anti-ThCr2Si2-type Er$_2$BiO$_2$ [#139]
functional: MGGAC
density of states within about 0.2 eV of the Fermi level: 0.148 states/eV per atom
spin polarisation near the Fermi level: -24.96 %
largest spin moment on one atom: 2.941 μB

InAlPAs [Cm]
functional: HSE06
volume: 24.2 Å³/atom

NbIrCo intermetallic [#194], +3.6% uniaxial strain along [11-20], other dimensions held
functional: HSE06
remark: without LO-TO splitting
highest zone-center phonon: 232 cm-1

LiThNSe [R-3m]
functional: r²SCAN+D4
static dielectric constant: 15.9

AlPS$_3$Se [#1]
functional: r2SCAN
theoretical band gap: 2.35 eV

Ba$_2$Bi$_2$O$_2$Te$_3$ [#12]
functional: PBEsol
volume: 29.3 Å³/atom

ordered Mg$_{0.4}$Zn$_{0.6}$S$_{0.2}$Te$_{0.8}$ [#160]
functional: rev-vdW-DF2
hole mass (harmonic mean over directions): 0.244 m_e

Ga$_2$S$_2$Se [#9], -2% biaxial strain in the (001) plane
functional: PET-OMat-S (machine-learned potential)
volume: 23.6 Å³/atom

KAg$_2$SbSe$_4$ [#121], +0.5% biaxial strain in the (100) plane
functional: r²SCAN-L
energy relative to the unstrained cell: -0.198 meV/atom
mean in-plane stress, positive in tension: 0.053 GPa

Nb3VSi2C2 [P3m1]
functional: PBEsol
resistivity at 300 K: 22.4 μΩ cm

B2CSe [I-42d]
functional: r2SCAN
density: 4.742 g/cm³
mean distance to the nearest neighbour: 1.775 Å
lattice constant a: 4.322 Å
lattice constant c: 8.443 Å
mean distance from the Se site to its 4 nearest neighbours: 2.094 Å

ordered La$_3$GeSe$_{1.5}$S$_{0.5}$ [#5]
functional: PET-OMAD-S (machine-learned potential)
volume: 27.9 Å³/atom

Ca2MgCrO6 [I4/m]
functional: PBEsol
remark: doubtful
hole mass (harmonic mean over directions): 2.317 m_e

Nb3Ru4Cu [I4/mmm], -3.6% biaxial strain in the (001) plane
functional: PBEsol
energy relative to the unstrained cell: 42.35 meV/atom
mean in-plane stress, positive in tension: -11.80 GPa

CoAgSn$_2$ intermetallic [#164]
functional: PET-OMat-S (machine-learned potential)
remark: without LO-TO splitting
highest zone-center phonon: 200 cm-1

CdNbPt$_2$ intermetallic [#123]
functional: PET-OMAD-S (machine-learned potential)
remark: without LO-TO splitting
highest zone-center phonon: 216 cm-1